crystal	case	method	remark	result
Pca2₁ HfO2 with 75% Zr on the cation sites	stress-free, one quasi-random Zr24Hf8O64 cell, uniform polarization reversal with the polar and spacer layers swapping roles	DFT (r2SCAN)	not checked against measurements; another path to the same state is lower	energy barrier for polarization reversal 74.3 meV per formula unit
the gas-phase dissociative ionization e⁻ + CrI2 → CrI⁺ + I + 2 e⁻	-	ωB97M-V//ωB97X-D3(BJ)	not checked against measurements; includes a large, rough spin-orbit shift	thermochemical onset at 0 K 10.29 eV